Formula; Space group; Method; Remark; Net magnetic moment [μB/atom]
ordered Sc0.5Ga0.5N; Pmc21, #26; r2SCAN; -; 0.0
Hf3S; Cmcm, #63; r2SCAN; -; 0.0
MoCaO4; P4/nbm, #125; r2SCAN; -; 0.0
ZnZr2As; Amm2, #38; r2SCAN; -; 0.0
Pd2GdEuP2; P63/mmc, #194; r2SCAN; the magnetic order is undecided; 0.0
Zr3YO; Pm-3m, #221; r2SCAN; -; 0.0
Ni4Y3P4; Immm, #71; r2SCAN; -; 0.0
rocksalt YSb; -; r2SCAN+rVV10; -; 0.0
La4GeSe3; I4/mmm; r2SCAN; -; 0.0
Sc5As2Se2; Cmce, #64; r2SCAN; -; 0.0
SnHgAg2Te2S2; C2, #5; r2SCAN+rVV10; -; 0.0
Nb2MnTe6; C2/m, #12; r2SCAN; the magnetic order is undecided; 0.0